Relaxed structures from a DFT study of Al on Si's site near the interface of SiO2 on the polar faces of Al0.25Ga0.75N

They can include metastable forms and reference structures, such as a clean host or a free molecule. Learned potentials proposed many of the starting structures, and made any amorphous part.

A periodic cell (Al21Ga59H6N75O73Si32, net moment 1 μB), relaxed in r2SCAN:
266
Lattice="11.4786 0 0 -0.4415 11.4701 0 0.8757 -0.6175 24.9292" pbc="T T T"
N 2.284 8.835 0.446
N 8.481 7.171 0.492
N 4.611 11.057 0.587
N 9.39 4.15 0.688
N 6.228 4.888 0.749
N 3.281 5.712 0.722
N 0.145 6.44 0.706
N 5.409 7.926 0.686
N 10.741 9.558 0.846
N 7.772 10.319 0.844
N 1.864 0.409 0.868
N 10.361 1.127 0.933
N 7.213 1.897 0.87
N 1.02 3.388 0.852
N 4.12 2.692 0.956
Ga 10.278 7.707 1.234
Ga 4.08 9.293 1.214
Ga 3.73 0.842 1.308
Ga 11.14 4.694 1.342
Ga 8.018 5.4 1.256
Ga 1.906 7.028 1.266
Ga 7.206 8.509 1.307
Al 1.038 10.06 1.282
Ga 6.779 0.078 1.351
Ga 9.001 2.385 1.41
Ga 2.772 3.97 1.428
Al 5.006 6.168 1.376
Al 9.472 10.849 1.438
Al 0.58 1.651 1.462
Ga 5.898 3.163 1.501
N 8.025 5.444 3.246
N 10.263 7.718 3.214
N 4.094 9.221 3.22
N 1.089 9.98 3.201
N 6.765 0.084 3.304
N 3.714 0.849 3.284
N 0.615 1.64 3.327
N 11.158 4.685 3.29
N 4.995 6.214 3.277
N 1.96 7.01 3.255
N 7.149 8.479 3.257
N 9.434 10.791 3.312
N 8.964 2.399 3.355
N 5.901 3.2 3.414
N 2.795 3.994 3.363
Ga 1.938 0.323 3.88
Ga 10.314 1.118 3.935
Ga 4.111 2.649 3.942
Ga 9.38 4.203 3.929
Al 6.308 4.972 3.921
Al 3.251 5.746 3.906
Ga 0.152 6.479 3.875
Ga 8.504 7.218 3.895
Al 5.413 7.984 3.864
Al 2.369 8.757 3.881
Ga 10.771 9.498 3.865
Ga 7.652 10.268 3.917
Ga 4.562 11.016 3.914
Ga 7.201 1.868 3.972
Ga 1.019 3.432 3.951
N 1.927 0.336 5.829
N 6.315 4.969 5.816
N 3.222 5.754 5.809
N 8.514 7.24 5.849
N 5.404 8.022 5.777
N 2.39 8.735 5.808
N 10.763 9.51 5.816
N 10.311 1.105 5.874
N 7.187 1.833 5.913
N 4.106 2.646 5.882
N 0.984 3.439 5.886
N 9.431 4.203 5.881
N 0.174 6.447 5.851
N 7.617 10.303 5.876
N 4.59 11.003 5.881
Al 1.916 6.979 6.422
Al 4.128 9.249 6.446
Al 6.757 0.077 6.484
Ga 3.693 0.838 6.473
Ga 0.608 1.617 6.477
Ga 8.977 2.387 6.47
Ga 5.889 3.184 6.488
Ga 2.776 3.957 6.452
Al 11.171 4.695 6.456
Ga 8.069 5.457 6.519
Ga 5.001 6.242 6.502
Ga 10.293 7.741 6.463
Ga 7.165 8.5 6.498
Ga 1.044 10.024 6.46
Ga 9.422 10.774 6.457
N 11.169 4.668 8.34
N 1.918 6.955 8.323
N 6.753 0.091 8.376
N 3.666 0.885 8.427
N 0.64 1.573 8.435
N 8.978 2.365 8.407
N 5.859 3.221 8.441
N 2.807 3.917 8.388
N 10.267 7.772 8.411
N 4.162 9.223 8.357
N 1.053 10.087 8.427
N 9.431 10.764 8.403
N 8.028 5.432 8.47
N 5.051 6.236 8.496
N 7.123 8.473 8.46
Al 4.111 2.673 8.943
Ga 0.107 6.465 8.947
Ga 2.369 8.752 8.923
Al 1.959 0.357 9.04
Ga 10.313 1.081 8.986
Ga 7.188 1.89 9.025
Ga 1.028 3.405 9.021
Ga 9.407 4.161 9.036
Ga 3.265 5.683 9.036
Ga 7.648 10.269 9.023
Ga 4.55 11.032 9.016
Al 6.314 4.943 9.139
Ga 8.505 7.232 9.103
Al 5.406 8 9.143
Ga 10.764 9.533 9.105
N 4.077 2.726 10.783
N 10.265 1.108 10.947
N 9.419 4.096 10.943
N 0.138 6.49 10.869
N 2.343 8.682 10.859
N 7.677 10.268 10.933
N 1.989 0.387 10.988
N 7.219 1.889 10.958
N 0.99 3.331 10.963
N 3.191 5.717 11.026
N 8.525 7.234 11.037
N 4.507 11.012 10.992
N 6.312 4.925 11.101
N 5.313 8.066 11.119
N 10.806 9.584 11.099
Al 1.86 6.948 11.201
Ga 6.771 0.092 11.527
Ga 3.804 0.993 11.487
Al 0.583 1.576 11.487
Ga 11.18 4.676 11.528
Al 8.949 2.385 11.617
Ga 5.815 3.077 11.592
Ga 1.161 10.047 11.586
Ga 2.747 3.894 11.662
Ga 8.156 5.408 11.683
Ga 7.182 8.506 11.669
Al 3.93 9.332 11.656
Ga 9.388 10.794 11.672
Ga 4.969 6.214 11.8
Ga 10.31 7.734 11.751
O 11.534 0.914 13.02
O 5.101 1.994 13.045
O 2.647 9.755 13.107
H 2.768 3.748 13.179
O 6.758 -0.268 13.272
O 9.019 2.147 13.29
O 11.423 5.14 13.259
H 10.505 7.849 13.267
O 8.736 5.307 13.384
O 7.377 8.746 13.469
O 5.009 6.05 13.623
O 8.931 10.882 13.658
Si 7.386 10.259 14.011
Al 10.076 1.061 14.07
Si 10.121 5.227 14.201
O 3.318 7.729 14.617
Si 5.241 2.296 14.655
Si 2.977 9.299 14.688
O 6.396 3.455 14.78
Si 4.18 6.387 14.965
O 4.309 10.132 14.957
O 3.763 2.729 15.156
O 10.188 3.96 15.193
O 3.043 5.258 15.25
O 10.156 6.529 15.205
O 5.683 1.05 15.575
O 10.782 1.444 15.588
O 6.877 10.403 15.554
O 1.2 3.309 15.71
Si 2.738 3.78 15.839
O 1.837 9.527 15.809
O 7.795 5.594 15.901
Si 5.366 10.939 15.87
Si 11.123 2.958 16.035
Si 7.153 4.087 16.076
O 5.081 6.611 16.335
Si 8.988 6.669 16.298
O 8.653 8.265 16.507
O 8.161 3.011 16.743
O 10.901 9.69 16.67
O 5.96 4.296 17.163
Si 0.947 9.409 17.173
O 3.045 3.808 17.404
Si 9.451 9.404 17.358
O 4.906 10.607 17.375
O 10.652 3.145 17.596
O 8.57 10.744 17.635
Si 5.615 5.793 17.671
O 9.494 6.2 17.766
O 1.05 7.952 17.924
Si 9.1 2.993 18.08
O 1.448 10.549 18.237
O 6.941 6.317 18.496
O 4.414 5.671 18.74
Si 3.158 4.641 18.761
Si 5.382 -0.414 18.925
O 8.932 1.604 18.872
Si 8.444 5.798 18.934
O 9.85 8.916 18.857
Si 8.477 0.067 18.971
O 1.847 5.568 18.967
O 4.48 0.926 19.123
O 8.577 4.183 19.069
O 6.902 0.001 19.202
Si 1.384 7.085 19.28
Si 1.688 -0.351 19.758
O 3.393 3.468 19.837
O 4.462 9.763 19.805
O 2.089 1.205 19.961
O 2.607 7.848 20.012
Si 3.573 1.883 20.086
Si 9.951 9.849 20.189
O 11.193 10.874 20.172
O 8.912 6.505 20.306
O 11.588 6.894 20.286
O 8.66 10.8 20.278
Si 3.274 9.138 20.721
O 2.154 10.302 20.819
Si 10.197 7.135 21.069
O 10.056 8.729 21.332
O 4.322 1.9 21.516
O 5.777 -0.255 22.085
O 3.639 8.677 22.246
Si 5.236 1.159 22.598
O 10.113 6.464 22.578
O 5.34 4.177 23.238
O 1.551 7.309 23.236
O 6.144 8.633 23.158
O 11.475 4.266 23.287
O 2.743 4.699 23.344
O 6.438 1.931 23.376
O 10.185 1.908 23.386
O 8.773 4.102 23.383
O 7.394 6.25 23.396
O 1.539 0.88 23.499
O 4.673 6.603 23.536
Si 2.689 8.382 23.547
Ga 6.009 10.371 23.523
O 8.196 -0.565 23.568
O 8.726 8.326 23.57
O 10.332 10.345 23.621
O 4.122 0.647 23.742
Ga 7.011 3.712 23.727
Ga 1.179 5.571 23.677
Si 8.952 6.739 23.679
O 1.985 9.861 23.675
Si 10.2 3.454 23.798
Si 4.194 5.071 23.847
Si 6.143 7.231 23.836
Ga 11.273 0.589 23.88
Si 2.705 -0.058 24.036
Si 8.857 9.853 23.999
H 8.053 1.251 24.773
H 1.924 2.759 24.756
H 11.561 9.034 24.754
H 5.088 2.119 24.872

A periodic cell (Al21Ga59H6N75O73Si32, net moment 1 μB), relaxed in r2SCAN:
266
Lattice="11.4786 0 0 -0.4415 11.4701 0 0.8757 -0.6175 24.9292" pbc="T T T"
N 2.285 8.834 0.447
N 8.481 7.17 0.492
N 4.61 11.056 0.586
N 9.39 4.151 0.687
N 6.227 4.889 0.75
N 3.281 5.712 0.724
N 0.147 6.441 0.704
N 5.408 7.925 0.688
N 10.741 9.559 0.844
N 7.771 10.317 0.84
N 1.866 0.411 0.866
N 10.36 1.127 0.93
N 7.211 1.899 0.868
N 1.02 3.39 0.85
N 4.119 2.693 0.955
Ga 10.279 7.707 1.233
Ga 4.081 9.294 1.218
Ga 6.779 0.079 1.348
Ga 3.732 0.844 1.31
Ga 11.141 4.696 1.341
Ga 8.017 5.401 1.258
Ga 1.906 7.027 1.271
Ga 7.205 8.509 1.309
Al 1.039 10.062 1.281
Ga 9 2.387 1.407
Ga 2.772 3.971 1.431
Al 5.005 6.169 1.382
Al 9.471 10.849 1.436
Al 0.58 1.652 1.458
Ga 5.896 3.165 1.502
N 8.02 5.448 3.246
N 10.261 7.717 3.211
N 4.093 9.225 3.221
N 1.09 9.982 3.197
N 6.761 0.087 3.299
N 3.716 0.855 3.286
N 0.614 1.644 3.322
N 11.158 4.69 3.287
N 4.991 6.217 3.284
N 1.959 7.012 3.258
N 7.143 8.482 3.258
N 9.43 10.792 3.309
N 8.961 2.405 3.351
N 5.896 3.206 3.414
N 2.795 3.998 3.364
Ga 1.938 0.326 3.874
Ga 10.311 1.121 3.927
Ga 4.109 2.656 3.949
Ga 1.019 3.436 3.948
Ga 9.38 4.211 3.926
Al 6.305 4.976 3.926
Al 3.246 5.748 3.917
Ga 0.152 6.481 3.88
Ga 8.502 7.222 3.893
Al 5.408 7.988 3.872
Al 2.369 8.759 3.883
Ga 10.77 9.498 3.857
Ga 7.644 10.272 3.914
Ga 4.562 11.019 3.919
Ga 7.195 1.872 3.967
N 1.93 0.339 5.82
N 6.31 4.975 5.824
N 3.213 5.757 5.823
N 8.509 7.249 5.846
N 5.393 8.028 5.786
N 2.391 8.739 5.808
N 10.765 9.507 5.8
N 10.305 1.109 5.862
N 7.176 1.84 5.903
N 4.103 2.659 5.891
N 0.983 3.446 5.88
N 9.432 4.218 5.874
N 0.175 6.452 5.857
N 7.602 10.308 5.87
N 4.588 11.008 5.888
Ga 8.966 2.4 6.447
Al 1.914 6.992 6.437
Ga 1.043 10.027 6.449
Ga 9.416 10.767 6.431
Al 6.753 0.091 6.49
Ga 3.694 0.846 6.47
Ga 0.607 1.622 6.459
Ga 5.888 3.188 6.499
Ga 2.764 3.961 6.473
Al 11.175 4.698 6.459
Ga 8.067 5.468 6.515
Ga 4.991 6.248 6.511
Ga 10.29 7.744 6.463
Ga 7.157 8.505 6.497
Al 4.119 9.258 6.464
N 11.182 4.664 8.347
N 1.916 6.979 8.342
N 6.753 0.12 8.393
N 3.676 0.9 8.422
N 0.64 1.572 8.404
N 8.97 2.388 8.365
N 2.79 3.918 8.416
N 10.263 7.769 8.409
N 4.146 9.243 8.384
N 1.049 10.1 8.406
N 9.42 10.739 8.357
N 5.864 3.228 8.462
N 8.023 5.449 8.467
N 5.035 6.245 8.508
N 7.108 8.474 8.462
Ga 10.297 1.071 8.919
Ga 0.108 6.467 8.947
Al 1.956 0.371 8.997
Ga 7.218 1.918 9.045
Al 4.11 2.684 8.958
Ga 9.407 4.17 9.004
Ga 2.344 8.783 8.981
Ga 7.644 10.274 8.993
Ga 4.55 11.053 9.034
Ga 1.01 3.367 9.059
Al 6.309 4.962 9.135
Ga 3.245 5.692 9.054
Ga 8.5 7.244 9.108
Ga 10.773 9.539 9.086
Al 5.389 8.013 9.153
N 10.218 1.049 10.786
N 4.099 2.761 10.798
N 2.225 0.285 10.914
N 9.428 4.117 10.912
N 0.134 6.498 10.871
N 2.283 8.735 10.921
N 7.652 10.265 10.908
N 7.285 1.94 11.035
N 0.954 3.273 11.017
N 3.162 5.727 11.047
N 4.54 11.036 11.029
N 6.311 4.958 11.099
N 8.514 7.245 11.058
N 5.287 8.084 11.134
N 10.802 9.576 11.063
Al 1.846 6.988 11.222
Ga 6.808 0.112 11.522
Al 9.083 2.379 11.547
Ga 11.179 4.707 11.523
Ga 9.392 10.79 11.543
Ga 3.896 1.057 11.592
Ga 5.836 3.123 11.582
Ga 2.721 3.887 11.675
Ga 8.156 5.414 11.671
Ga 10.316 7.761 11.739
Ga 7.16 8.525 11.672
Al 3.882 9.36 11.667
Al 11.624 1.738 11.81
Ga 4.947 6.23 11.801
Ga 1.053 10.198 11.803
O 0.553 0.36 12.907
O 5.061 1.969 13.048
O 10.209 2.195 12.968
H 2.765 3.755 13.194
O 2.663 9.811 13.157
O 6.975 0.006 13.3
O 11.401 5.137 13.264
H 10.501 7.859 13.261
O 8.7 5.132 13.377
O 7.36 8.89 13.452
O 5.031 6.049 13.627
O 9.055 10.929 13.626
Al 10.646 0.783 14.019
Si 7.48 10.39 14.011
Si 10.095 5.148 14.196
O 3.326 7.733 14.601
Si 5.22 2.272 14.662
Si 3.027 9.309 14.704
O 6.425 3.389 14.756
O 4.415 10.077 14.933
Si 4.198 6.4 14.962
O 3.76 2.75 15.156
O 10.151 3.884 15.195
O 10.115 6.473 15.17
O 3.06 5.279 15.262
O 5.628 1.03 15.596
O 10.953 1.373 15.581
O 6.948 10.487 15.552
O 1.193 3.363 15.677
Si 2.735 3.803 15.835
O 1.911 9.546 15.849
O 7.778 5.568 15.895
Si 5.409 10.928 15.879
Si 11.143 2.915 16.016
Si 7.142 4.058 16.067
O 5.1 6.63 16.332
Si 8.981 6.636 16.29
O 8.681 8.239 16.509
O 10.937 9.66 16.649
O 8.14 2.988 16.756
O 5.923 4.281 17.117
Si 0.981 9.396 17.185
O 3.02 3.799 17.404
Si 9.49 9.376 17.356
O 4.938 10.569 17.373
O 10.654 3.088 17.573
O 8.607 10.713 17.637
Si 5.618 5.782 17.654
O 9.5 6.16 17.75
O 1.079 7.935 17.926
Si 9.107 2.96 18.074
O 1.45 10.538 18.256
O 6.952 6.272 18.485
O 4.416 5.664 18.72
Si 3.165 4.629 18.759
Si 5.399 -0.444 18.925
O 8.942 1.573 18.867
Si 8.457 5.765 18.928
O 9.907 8.903 18.854
Si 8.496 0.034 18.967
O 1.857 5.552 18.987
O 4.497 0.897 19.116
O 8.6 4.152 19.071
O 6.921 -0.032 19.196
Si 1.396 7.072 19.291
Si 1.702 -0.356 19.776
O 3.427 3.451 19.822
O 4.476 9.737 19.804
O 2.107 1.199 19.96
O 2.611 7.839 20.027
Si 3.597 1.867 20.078
Si 9.977 9.832 20.194
O 11.21 10.868 20.201
O 8.922 6.488 20.291
O 11.593 6.877 20.285
O 8.676 10.768 20.274
Si 3.288 9.127 20.732
O 2.179 10.301 20.829
Si 10.202 7.115 21.068
O 10.066 8.709 21.332
O 4.344 1.892 21.506
O 5.784 -0.263 22.084
O 3.65 8.67 22.256
Si 5.247 1.153 22.598
O 10.108 6.449 22.575
O 5.34 4.171 23.24
O 1.554 7.308 23.235
O 6.152 8.629 23.158
O 11.477 4.266 23.286
O 2.745 4.697 23.344
O 6.446 1.927 23.376
O 10.189 1.909 23.383
O 8.773 4.099 23.382
O 7.394 6.247 23.398
O 1.542 0.877 23.494
O 4.676 6.599 23.537
Ga 6.012 10.366 23.526
O 8.198 -0.568 23.564
O 8.735 8.323 23.564
Si 2.692 8.379 23.553
O 10.333 10.345 23.615
O 4.125 0.646 23.735
Ga 7.012 3.71 23.731
Ga 1.182 5.569 23.679
Si 8.952 6.737 23.68
O 1.99 9.859 23.674
Si 10.201 3.454 23.798
Si 6.144 7.228 23.839
Ga 11.275 0.588 23.878
Si 4.196 5.068 23.851
Si 2.709 -0.059 24.033
Si 8.86 9.851 23.996
H 8.049 1.255 24.771
H 1.926 2.763 24.754
H 11.562 9.035 24.752
H 5.086 2.12 24.87

A periodic cell (Al21Ga59H6N75O73Si32, charge +1), relaxed in HSE06:
266
Lattice="11.4786 0 0 -0.4415 11.4701 0 0.8757 -0.6175 24.9292" pbc="T T T"
N 8.49 7.181 0.505
N 2.297 8.841 0.466
N 4.621 11.067 0.607
N 9.398 4.159 0.713
N 3.29 5.721 0.737
N 0.157 6.449 0.727
N 5.418 7.936 0.706
N 6.234 4.897 0.766
N 1.878 0.418 0.893
N 7.222 1.908 0.897
N 1.027 3.396 0.877
N 10.75 9.568 0.869
N 7.781 10.323 0.871
N 10.366 1.137 0.959
N 4.129 2.698 0.972
Ga 10.289 7.716 1.243
Ga 4.09 9.303 1.224
Ga 3.743 0.85 1.323
Ga 8.023 5.412 1.26
Ga 1.917 7.037 1.276
Ga 7.214 8.514 1.317
Al 1.049 10.067 1.291
Ga 6.79 0.086 1.363
Ga 9.009 2.397 1.429
Ga 2.783 3.979 1.434
Ga 11.149 4.704 1.354
Al 5.013 6.178 1.387
Al 0.587 1.656 1.478
Ga 5.904 3.175 1.514
Al 9.482 10.859 1.456
N 10.268 7.728 3.228
N 4.1 9.233 3.23
N 1.095 9.988 3.216
N 6.771 0.094 3.321
N 3.723 0.861 3.302
N 0.618 1.648 3.348
N 11.163 4.699 3.306
N 8.03 5.457 3.257
N 4.998 6.226 3.291
N 1.965 7.019 3.268
N 7.153 8.491 3.272
N 9.439 10.803 3.336
N 8.971 2.411 3.382
N 5.905 3.211 3.429
N 2.801 4.006 3.373
Ga 1.949 0.33 3.877
Ga 10.318 1.128 3.945
Ga 4.114 2.664 3.946
Ga 1.027 3.447 3.947
Ga 9.386 4.221 3.932
Al 6.312 4.985 3.921
Al 3.253 5.758 3.913
Ga 0.16 6.492 3.881
Ga 8.507 7.231 3.897
Al 5.414 7.996 3.87
Al 2.379 8.764 3.885
Ga 10.777 9.505 3.867
Ga 7.653 10.277 3.921
Ga 4.569 11.022 3.918
Ga 7.201 1.878 3.974
N 1.937 0.345 5.832
N 6.315 4.984 5.82
N 3.22 5.765 5.821
N 5.403 8.035 5.787
N 2.395 8.746 5.812
N 10.764 9.519 5.824
N 10.311 1.119 5.911
N 7.184 1.847 5.922
N 4.106 2.662 5.889
N 0.991 3.451 5.886
N 9.434 4.225 5.894
N 0.178 6.461 5.863
N 8.515 7.259 5.854
N 7.621 10.315 5.893
N 4.597 11.011 5.888
Ga 0.632 1.633 6.446
Ga 8.961 2.418 6.444
Al 1.921 6.997 6.429
Ga 9.423 10.769 6.449
Al 6.757 0.089 6.483
Ga 3.707 0.848 6.464
Ga 5.883 3.202 6.477
Ga 2.775 3.971 6.456
Al 11.185 4.707 6.453
Ga 8.063 5.483 6.506
Ga 4.997 6.256 6.495
Ga 10.295 7.749 6.464
Ga 7.16 8.51 6.495
Al 4.126 9.261 6.453
Ga 1.051 10.03 6.45
N 11.191 4.668 8.343
N 1.921 6.978 8.336
N 6.756 0.112 8.386
N 3.686 0.895 8.413
N 0.644 1.577 8.434
N 8.967 2.397 8.419
N 5.86 3.238 8.437
N 2.796 3.924 8.397
N 10.264 7.782 8.415
N 4.153 9.241 8.371
N 1.051 10.097 8.404
N 9.434 10.786 8.442
N 8.019 5.46 8.461
N 5.043 6.248 8.49
N 7.116 8.489 8.463
Ga 10.316 1.124 8.766
Al 4.11 2.685 8.928
Ga 0.115 6.476 8.934
Al 1.982 0.35 9.012
Ga 7.165 1.909 9.004
Ga 9.414 4.218 8.978
Ga 3.258 5.696 9.033
Ga 2.355 8.781 8.959
Ga 7.634 10.28 9.013
Ga 4.555 11.039 9.023
Ga 1.036 3.391 9.055
Al 6.304 4.964 9.126
Ga 8.499 7.255 9.101
Al 5.392 8.009 9.137
Ga 10.795 9.534 9.109
N 4.088 2.74 10.766
N 2.074 0.38 10.892
N 9.429 4.144 10.887
N 0.144 6.468 10.857
N 2.289 8.726 10.892
N 7.653 10.266 10.921
N 7.23 1.923 10.973
N 0.98 3.246 11.008
N 3.17 5.724 11.018
N 8.508 7.251 11.048
N 4.552 11.018 11.024
N 6.301 4.939 11.087
N 5.285 8.068 11.109
N 10.821 9.556 11.078
Al 1.854 6.979 11.184
N 10.286 1.062 11.256
Al 8.937 2.466 11.391
Ga 6.789 0.103 11.544
Ga 3.83 1.002 11.46
Ga 11.211 4.652 11.506
Al 0.7 1.44 11.61
Ga 5.791 3.109 11.586
Ga 2.743 3.892 11.649
Al 3.891 9.338 11.648
Ga 8.13 5.436 11.653
Ga 10.333 7.713 11.729
Ga 7.135 8.513 11.656
Ga 9.367 10.644 11.66
Ga 4.94 6.222 11.79
Ga 1.115 10.174 11.759
O 10.065 1.792 12.625
O 0.651 0.287 13.013
O 5.078 1.986 13.021
O 2.677 9.765 13.124
H 2.796 3.755 13.171
O 11.379 5.126 13.231
O 7.108 0.076 13.3
O 8.681 5.12 13.341
H 10.472 7.815 13.26
O 7.264 8.891 13.434
O 5.013 6.051 13.61
O 9.102 10.76 13.664
Al 10.728 0.581 14.005
Si 7.463 10.363 14.03
Si 10.073 5.115 14.156
Si 5.207 2.275 14.637
O 3.335 7.725 14.614
O 6.398 3.401 14.747
Si 3.024 9.295 14.691
O 4.392 10.096 14.905
O 10.123 3.742 15.004
Si 4.189 6.381 14.957
O 3.741 2.738 15.13
O 3.045 5.26 15.228
O 10.123 6.379 15.187
O 10.92 1.342 15.487
O 5.619 1.029 15.562
O 1.172 3.338 15.62
O 6.907 10.467 15.551
Si 2.712 3.789 15.807
O 1.904 9.533 15.826
Si 11.125 2.877 15.93
O 7.769 5.547 15.88
Si 5.373 10.933 15.873
Si 7.119 4.046 16.059
O 5.092 6.587 16.324
Si 8.976 6.597 16.288
O 8.706 8.206 16.471
O 10.945 9.634 16.629
O 8.131 2.977 16.714
O 5.918 4.255 17.123
Si 0.988 9.381 17.173
Si 9.5 9.343 17.333
O 2.974 3.8 17.376
O 4.887 10.576 17.358
O 10.629 3.083 17.472
O 8.614 10.678 17.594
Si 5.605 5.752 17.655
O 9.482 6.135 17.748
O 1.092 7.929 17.927
Si 9.098 2.938 18.024
O 1.444 10.534 18.232
O 6.941 6.234 18.485
Si 3.139 4.608 18.743
O 4.397 5.633 18.708
O 8.95 1.543 18.798
O 9.903 8.878 18.831
Si 5.392 -0.457 18.917
Si 8.499 0.008 18.916
Si 8.446 5.727 18.925
O 8.604 4.114 19.04
O 1.84 5.538 18.988
O 6.926 -0.066 19.14
O 4.51 0.888 19.134
Si 1.397 7.061 19.292
Si 1.697 -0.382 19.759
O 3.405 3.422 19.793
O 4.476 9.729 19.805
O 2.11 1.167 19.961
O 2.626 7.809 20.024
Si 3.591 1.849 20.082
Si 9.967 9.813 20.166
O 8.676 10.76 20.228
O 11.206 10.836 20.177
O 8.927 6.442 20.285
O 11.591 6.887 20.286
Si 3.287 9.105 20.724
O 2.162 10.261 20.803
Si 10.19 7.104 21.057
O 10.024 8.696 21.309
O 4.33 1.895 21.514
O 5.797 -0.237 22.108
O 3.642 8.668 22.254
Si 5.239 1.171 22.61
O 10.095 6.461 22.574
O 5.359 4.217 23.241
O 6.15 8.646 23.188
O 11.478 4.287 23.318
O 1.563 7.317 23.271
O 10.201 1.923 23.414
O 6.424 1.955 23.396
O 8.781 4.112 23.417
O 2.76 4.709 23.365
O 7.399 6.264 23.416
O 1.547 0.883 23.542
Ga 6.026 10.385 23.538
O 8.21 -0.557 23.608
O 4.675 6.626 23.568
O 8.737 8.334 23.593
Si 2.706 8.384 23.566
Ga 7.017 3.727 23.738
Ga 1.198 5.576 23.696
Si 8.956 6.748 23.69
O 2.014 9.867 23.703
O 10.342 10.349 23.66
O 4.128 0.657 23.754
Si 10.209 3.467 23.822
Ga 11.279 0.595 23.9
Si 4.208 5.089 23.862
Si 6.151 7.243 23.857
Si 8.869 9.857 24.029
Si 2.72 -0.051 24.061
H 8.067 1.262 24.802
H 1.927 2.754 24.782
H 11.568 9.054 24.779
H 5.105 2.116 24.888
